Simulation summary

crystal & case & functional & remark & relative energy (same capacitor with a polar film = 0) [meV per formula unit] & part of the energy relative to the polar capacitor that comes from the two interfaces and the field [J/m²] \\
\hline
shorted MIM structure with titanium-terminated TiN(111) plates and a (100)-oriented P42/nmc HfO$_2$ dielectric & 8 cation planes thick, clamped to the polar phase's lattice, pseudocubic indices, fourfold axis in the plane along the polar phase's long axis, rock-salt TiN strained to fit the film, abrupt single-domain model & LDA on r2SCAN+rVV10 geometries & not checked against measurements & 31 & -0.49 \\